Calculated properties

With r2SCAN, we obtain for the (001) face of KNiTiS3 in No. 11 an ionisation energy of 5.22 eV. With r2SCAN, we obtain for the (010) face of KCuHfS3 in No. 63 an ionisation energy of 1.99 eV. With r²SCAN+rVV10, we obtain for the (110) face of chalcopyrite CdGeP2 in No. 122 an ionisation energy of 5.61 eV. With r2SCAN, we obtain for the (111) face of Y4Zr3O12 in No. 2 an ionisation energy of 6.34 eV. Calculations on the (001) face of BaCaCoN2 in No. 129 with r2SCAN yield an ionisation energy of 1.12 eV. Calculations on the (01-12) face of delafossite AgGaO2 in No. 166 with r2SCAN yield an ionisation energy of 5.49 eV. Calculations on the (0001) face of BaAl2O(BO3)2 in No. 155 with r2SCAN yield an ionisation energy of 3.96 eV. Calculations on the (100) face of Na2CuAs in No. 63 with r²SCAN+rVV10 yield an ionisation energy of 2.40 eV. Calculations on the (111) surface of LaAsTe in Pnma with r2SCAN yield an ionisation energy of 4.17 eV. With r2SCAN, we obtain for the (100) face of pyrite-type SiN2 an ionisation energy of 6.10 eV. Calculations on the (11-20) face of TlSr2SbO6 in No. 148 with r2SCAN yield an ionisation energy of 6.25 eV. Calculations on the (20-1) face of Ba5Bi2O2 in No. 12 with r²SCAN+rVV10 yield an ionisation energy of 2.34 eV. With r²SCAN+D4, we obtain for the (011) face of PtC8S4F12 in No. 14 an ionisation energy of 7.02 eV. Calculations on the (111) surface of Na2MgCl4 in Pbam with r2SCAN yield an ionisation energy of 7.18 eV. With r²SCAN+rVV10, we obtain for the (0001) surface of GaGeTe in R-3m an ionisation energy of 5.20 eV. Calculations on the (10-14) face of InAl(BO3)2 in No. 148 with r2SCAN yield an ionisation energy of 7.54 eV.